Crystal & Space group & Method & Result \\
\hline
cubic AuAlCr4S8 & F-43m & r²SCAN & hydrostatic pressure coefficient of the energy gap -26.8 meV/GPa; calculated bandgap volume deformation potential αV 2.61 eV; calculated direct band gap deformation potential ∂Eg,dir/∂ln V 2.28 eV; d ln M/d ln V 0.43; bulk modulus B 97.4 GPa \\
trigonal RbLiRuCl6 & P312 & r2SCAN+rVV10 & net magnetization 0.22 μ_B/atom \\
CaGa2As2O7 & R32 & r²SCAN & electron band mass 1.60 m0 \\
monoclinic AlNbO4 & C2/m & r²SCAN & mean Bader charge on aluminum atoms 2.60 e; mean Bader charge on niobium atoms 2.86 e; mean Bader charge on oxygen atoms -1.37 e \\